At the r2SCAN level, LaSn (Cmcm) (remark: the magnetic order is undecided) shows a maximum atomic magnetic moment μ_max of 0.04 μB, a saturation magnetization of 0.02 T and a Fermi-level spin polarization magnitude of 9 %.

At the r2SCAN level, KMn7Pt24 (Pm-3m) shows a maximum atomic magnetic moment μ_max of 4.08 μB, a saturation magnetization of 0.77 T, a Fermi-level spin polarization magnitude of 15 % and an energetic preference for ferromagnetism over the lowest-lying alternative ordering of 6 meV per magnetic atom.

According to r2SCAN, Cr2GeO6 (Pnma) has a maximum atomic magnetic moment μ_max of 1.72 μB, a saturation magnetization of 0.49 T and an energetic preference for ferromagnetism over the lowest-lying alternative ordering of 4 meV per magnetic atom.

At the r2SCAN level, Lu3Co (Pnma) (remark: the magnetic order is undecided) shows a maximum atomic magnetic moment μ_max of 0.38 μB, a saturation magnetization of 0.00 T, a Fermi-level spin polarization magnitude of 0.00 % and an energetic preference for ferromagnetism over the lowest-lying alternative ordering of -1 meV per magnetic atom.

According to r2SCAN+rVV10, La9In3C2 (P-3m1) (remark: the magnetic order is undecided) has a maximum atomic magnetic moment μ_max of 0.04 μB, a saturation magnetization of 0.03 T and a Fermi-level spin polarization magnitude of 5 %.

At the HSE06 level, Lu3V8SiO24 (P1) shows a maximum atomic magnetic moment μ_max of 0.74 μB, a saturation magnetization of 0.00 T and an energetic preference for ferromagnetism over the lowest-lying alternative ordering of -3 meV per magnetic atom.

According to r2SCAN+U, Ti2SiO5 (I41/amd) has a maximum atomic magnetic moment μ_max of 0.63 μB and a saturation magnetization of 0.00 T.

At the r2SCAN0 level, OsSi23O48 (C2/m) (remark: the magnetic order is undecided) shows a maximum atomic magnetic moment μ_max of 0.98 μB and a saturation magnetization of 0.04 T.

According to HSE06, Lu3TiV7PO24 (P1) has a maximum atomic magnetic moment μ_max of 0.74 μB, a saturation magnetization of 0.00 T and an energetic preference for ferromagnetism over the lowest-lying alternative ordering of -4 meV per magnetic atom.

According to r2SCAN, Ti3VO6 (Pc) has a maximum atomic magnetic moment μ_max of 1.75 μB, a saturation magnetization of 0.00 T, a Fermi-level spin polarization magnitude of 0.00 % and an energetic preference for ferromagnetism over the lowest-lying alternative ordering of -36 meV per magnetic atom.

At the r2SCAN level, Mn3O (P4/nmm) (remark: the magnetic order is undecided) shows a maximum atomic magnetic moment μ_max of 4.03 μB, a saturation magnetization of 1.05 T, a Fermi-level spin polarization magnitude of 73 % and an energetic preference for ferromagnetism over the lowest-lying alternative ordering of -186 meV per magnetic atom.

At the r2SCAN level, Cr8Ni3Al (C2/m) shows a maximum atomic magnetic moment μ_max of 2.51 μB, a saturation magnetization of 0.02 T and a Fermi-level spin polarization magnitude of 15 %.

At the r2SCAN level, Ba3IrO6 (C2/m) shows a maximum atomic magnetic moment μ_max of 1.19 μB, a saturation magnetization of 0.00 T and an energetic preference for ferromagnetism over the lowest-lying alternative ordering of -28 meV per magnetic atom.

At the r2SCAN level, La3SnN (Cmcm) (remark: the magnetic order is undecided) shows a maximum atomic magnetic moment μ_max of 0.10 μB, a saturation magnetization of 0.08 T and a Fermi-level spin polarization magnitude of 2 %.

At the r2SCAN+rVV10 level, NaCaMgCo2Ge2 (P4/nmm) (remark: the magnetic order is undecided) shows a maximum atomic magnetic moment μ_max of 0.56 μB, a saturation magnetization of 0.00 T, a Fermi-level spin polarization magnitude of 0.00 % and an energetic preference for ferromagnetism over the lowest-lying alternative ordering of -2 meV per magnetic atom.

According to r2SCAN+rVV10, Mn3Pd2 (P2/m) has a maximum atomic magnetic moment μ_max of 4.09 μB, a saturation magnetization of 0.00 T and a Fermi-level spin polarization magnitude of 0.00 %.

At the HSE06 level, V5O6 (Cm) shows a maximum atomic magnetic moment μ_max of 2.16 μB, a saturation magnetization of 0.10 T and an energetic preference for ferromagnetism over the lowest-lying alternative ordering of -196 meV per magnetic atom.

At the r2SCAN+U level, Fe8SiO3(PO4)(P2O7)3 (P1) shows a maximum atomic magnetic moment μ_max of 4.02 μB, a saturation magnetization of 0.00 T and an energetic preference for ferromagnetism over the lowest-lying alternative ordering of -4 meV per magnetic atom.

At the r2SCAN level, Fe4CoAs4 (I4/m) shows a maximum atomic magnetic moment μ_max of 2.55 μB, a saturation magnetization of 1.01 T, a Fermi-level spin polarization magnitude of 28 % and an energetic preference for ferromagnetism over the lowest-lying alternative ordering of 11 meV per magnetic atom.

According to r2SCAN0, LiCa7Te8F48 (I4mm) (remark: the magnetic order is undecided) has a maximum atomic magnetic moment μ_max of 0.19 μB and a saturation magnetization of 0.01 T.

According to r2SCAN, Co4Ge (I4/m) has a maximum atomic magnetic moment μ_max of 2.12 μB, a saturation magnetization of 1.38 T, a Fermi-level spin polarization magnitude of 44 % and an energetic preference for ferromagnetism over the lowest-lying alternative ordering of 60 meV per magnetic atom.

According to r2SCAN+U, CaFe2Sb2(PO4)5(SO4) (P1) (remark: the magnetic order is undecided) has a maximum atomic magnetic moment μ_max of 4.00 μB, a saturation magnetization of 0.23 T and an energetic preference for ferromagnetism over the lowest-lying alternative ordering of 0.0 meV per magnetic atom.

According to r2SCAN+U+rVV10, Fe2Cr4O15 (C2) has a maximum atomic magnetic moment μ_max of 3.90 μB, a saturation magnetization of 0.00 T and an energetic preference for ferromagnetism over the lowest-lying alternative ordering of -6 meV per magnetic atom.

According to r2SCAN+rVV10, Ta2VSe2S4 (Cm) has a maximum atomic magnetic moment μ_max of 1.45 μB, a saturation magnetization of 0.00 T and an energetic preference for ferromagnetism over the lowest-lying alternative ordering of -33 meV per magnetic atom.

At the r2SCAN+rVV10 level, CuGe10MoTe8Se4 (P3m1) (remark: the magnetic order is undecided) shows a maximum atomic magnetic moment μ_max of 2.18 μB, a saturation magnetization of 0.00 T and an energetic preference for ferromagnetism over the lowest-lying alternative ordering of -1 meV per magnetic atom.

At the r2SCAN level, Mn13Ge2 (P-1) shows a maximum atomic magnetic moment μ_max of 3.78 μB, a saturation magnetization of 0.00 T, a Fermi-level spin polarization magnitude of 0.00 % and an energetic preference for ferromagnetism over the lowest-lying alternative ordering of -148 meV per magnetic atom.

At the r2SCAN level, Rb5Mn2O8(O2)2 (P-1) shows a maximum atomic magnetic moment μ_max of 0.74 μB, a saturation magnetization of 0.00 T and an energetic preference for ferromagnetism over the lowest-lying alternative ordering of -1 meV per magnetic atom.

According to r2SCAN, Gd2VO2Se2 (R-3m) has a maximum atomic magnetic moment μ_max of 6.85 μB and an energetic preference for ferromagnetism over the lowest-lying alternative ordering of -32 meV per magnetic atom.

According to r2SCAN+rVV10, Cs2HfNiAs2 (P-4m2) (remark: the magnetic order is undecided) has a maximum atomic magnetic moment μ_max of 0.35 μB, a saturation magnetization of 0.02 T, a Fermi-level spin polarization magnitude of 20 % and an energetic preference for ferromagnetism over the lowest-lying alternative ordering of -2.7 meV per magnetic atom.

At the r2SCAN+D4 level, Hf3TiPo2 (Pmma) shows a maximum atomic magnetic moment μ_max of 0.35 μB, a saturation magnetization of 0.00 T, a Fermi-level spin polarization magnitude of 0.00 % and an energetic preference for ferromagnetism over the lowest-lying alternative ordering of -6 meV per magnetic atom.

According to r2SCAN, Sc3Zr2N (P63/mmc) (remark: the magnetic order is undecided) has a maximum atomic magnetic moment μ_max of 0.25 μB, a saturation magnetization of 0.00 T, a Fermi-level spin polarization magnitude of 14 % and an energetic preference for ferromagnetism over the lowest-lying alternative ordering of 0.0 meV per magnetic atom.

According to r2SCAN+U, Ca33Mn4GeO38 (R3) (remark: the magnetic order is undecided) has a maximum atomic magnetic moment μ_max of 4.36 μB, a saturation magnetization of 0.00 T and an energetic preference for ferromagnetism over the lowest-lying alternative ordering of 0.0 meV per magnetic atom.